formula & symmetry & case & experimental value & theory & remark & result \\
\hline
CoNiSi2 & Pmn21 & - & - & r2SCAN & - & density of states N(E) averaged over approximately E$_F$ ± 0.2 eV 0.332 states/eV per atom \\
Pd6Ge2Si & P-62c & - & - & LDA & - & density of states N(E) averaged over approximately E$_F$ ± 0.4 eV 0.237 states/eV per atom \\
marcasite-type ruthenium diphosphide & - & - & - & PBEsol & doubtful & hole effective mass (harmonic mean over directions) 0.257 m0 \\
EuGe$_2$Zn$_2$ & P4/nmm & - & - & PET-OMat-S (machine-learned potential) & - & volume per atom 20.1 Å^3/atom \\
β-trisilicon tetranitride & P6$_3$/m & at 5 GPa & - & PBEsol & - & change in cell volume -1.965 % \\
ordered GaSe$_{0.5}$S$_{0.5}$ & - & 2D slab, -0.5% biaxial strain in its plane & - & HSE06@PBE & doubtful & electron affinity χ 3.43 eV \\
Al$_2$CoTi & Fm$\bar{3}$m & at 4.5 GPa & - & PBEsol & - & volume per atom 13.1 Å^3/atom \\
O$_6$SnSr$_2$Zr & C2/m & - & - & PBE & - & calculated bandgap energy 3.83 eV \\
Cu$_2$FN & P$\bar{4}$m2 & at 15 GPa & - & PBEsol & - & density of states N(E) averaged over approximately E$_F$ ± 0.2 eV 0.293 states/eV per atom; average Fermi velocity 3.719 10⁵ m/s \\
LuNaSSe & I4$_1$md & +0.5% uniaxial strain along [110] & - & PET-MAD-S 1.6 (machine-learned potential) & - & strain energy 0.182 meV per atom; uniaxial stress σ (positive in tension) 0.494 GPa \\
CdBi2S4 & - & sheet & - & HSEsol & - & calculated bandgap energy 1.71 eV \\
zinc-blende gallium(III) antimonide & - & - & - & AM05 & - & volume per atom 29.2 Å^3/atom \\
CCaNSb & R3m & - & - & MACE-MPA-0 (machine-learned potential) & without LO-TO splitting & highest optical phonon frequency at Γ 1775 cm⁻¹ \\
diamond cubic elemental silicon & Fd$\bar{3}$m & - & bulk modulus = 99 GPa (diamond) & PBE & - & bulk modulus K 89 GPa \\
ordered AlP$_{0.5}$Sb$_{0.5}$ & P3m1 & - & - & r2SCAN & - & electron band mass 0.18 m0 \\
CHf$_2$N$_2$Nb & P$\bar{3}$m1 & - & - & SevenNet-0 (machine-learned potential) & - & enthalpy of formation -1.28 eV atom⁻¹ \\